Simulation summary

monolayer of WS2, recoil ejection of S from the surface, kick 25° from the outward normal at a random open azimuth to the S atom, which has 3 S-W bonds to the surface and is outermost, 1.39 nm² cell at 0 K
functional: r2SCAN
mean length of its S-W bonds to the surface (before the kick): 2.40 Å
Bader charge on the kicked S atom before the kick: -0.63 e
pre-recoil average Bader net charge of the tungsten atoms bonded to it: 1.25 e